First-principles data

Formula	Symmetry	Case	Theory	Remark	Result
monoclinic Al2Se3S2	Cm	on the lattice of Ga2Se3S2	GGA-PBEsol	-	Hill-averaged shear modulus G_H 23.77 GPa; Young's modulus (Voigt–Reuss–Hill average) 54.10 GPa; Voigt-Reuss-Hill Poisson ratio ν_VRH 0.138; speed of sound (longitudinal, polycrystalline) 3.896 km s⁻¹; isotropic aggregate V_S 2.525 km s⁻¹
trigonal Mn4Hg2S5Se	P3m1	-	r²SCAN	-	magnetic moment per atom 1.67 μB per atom
Hf2Te3SeCl4	Cm	on the lattice of Hf2Te3SCl4	HSE06+D3	-	mean nearest-neighbor separation 2.546 Å; mean Se-site bond distance (CN = 3) 2.642 Å
monoclinic C8H10N2	P2_1/c	at 4 GPa	GW (G0W0 from PBEsol)	-	computed direct band gap 8.596 eV
tetragonal ZrNbGa	I4/mmm	+3% uniaxial strain along [110]	WC	-	DOS within ~0.2 eV of E_F 0.874 states/eV per atom
LiScPb2O6	R3	-	r²SCAN	-	computed direct band gap 1.534 eV
Sn4PbSe5	I4/m	-1.2% uniaxial strain along [100]	SG4	-	average volume per atom 26.3 A^3/atom
orthorhombic MgCo2O3	Cmmm	-	PET-OMat-S (machine-learned potential)	without LO-TO splitting	highest phonon wavenumber at q = 0 (without LO–TO splitting) 658 cm^-1
tetragonal MnCo4Fe4	I4/mmm	-	GGA-PBEsol	doubtful	density ρ 9.351 g cm⁻³; mean nearest-neighbor separation 2.409 Å; lattice parameter a 7.283 Å; lattice constant c 3.443 Å; mean Fe-site bond distance (CN = 12) 2.428 Å
monoclinic Pb3S2Se	C2/c	-	GGA-PBEsol	-	average volume per atom 26.6 A^3/atom
orthorhombic LuAlTa2N4O2	Fmm2	-	LC-ωPBE	-	computed electronic band gap 5.10 eV
Nb2V2B3	C2/m	on the lattice of Nb2V2C3	GGA-PBEsol	-	DOS within ~0.2 eV of E_F 0.399 states/eV per atom